Calculated properties

rock salt LaP; GGA-PBE; magnetization M 0.00 μB/atom
Li2Ga7 [R3m]; r²SCAN; magnetization M 0.00 μB/atom
VPdGa [F-43m, No. 216]; r²SCAN; magnetization M 0.00 μB/atom
A15 V3Sn [Pm-3n, No. 223]; GGA-PBE; magnetization M 0.00 μB/atom